First-principles data

formula	case	functional	remark	⁷¹Ga quadrupolar coupling constant C_Q [MHz]
amorphous phase of InGaZnO4 (3 K/ps quench)	Ga atom (bonded to 4 O; 2.35 Å from the defect) at an O vacancy holding two H (charge +2; as one H on metal and a hydroxyl; the missing O was bonded to 3 Ga; nearest metals Ga at 1.6 Å, Ga at 2.1 Å, Ga at 2.7 Å, Ga at 2.9 Å and In at 3.4 Å)	HSE06 on r2SCAN geometries	such values missed their lab check; a learned potential made the glass; includes a lasting rearrangement of the glass; the sign means little, as η is near 1	-22.0